First-principles data

## orthorhombic Pt3GaGe5 in Imm2
DFT-r2SCAN results
mass density: 10.48 g/cm^3
energy above the lowest-energy combination of other phases: 29 meV per atom
cohesive energy of the solid: 4.72 eV atom⁻¹
total DOS at the Fermi energy: 0.26 per eV per atom

## orthorhombic TeS in Cccm
r2SCAN+rVV10 results
ΔEf: 0.14 eV atom⁻¹